Simulation summary

crystal & symmetry & case & functional & remark & equilibrium activation energy of diffusion by Ru vacancies, from its most stable site (Ru-rich) [eV] & equilibrium activation energy of diffusion by Al vacancies, from its most stable site (Ru-rich) [eV] & equilibrium activation energy of diffusion by Ru vacancies, from its most stable site (Al-rich) [eV] & equilibrium activation energy of diffusion by Al vacancies, from its most stable site (Al-rich) [eV] \\
\hline
Ru2Al3 & I4/mmm & dissolved Cr, rich limits set by the pure elements or spontaneous vacancies, ignoring other compounds & RPBE on r²SCAN geometries & the same calculation in r2SCAN missed its lab check; this route is in doubt & 6.15 & 2.34 & 3.49 & 5.29 \\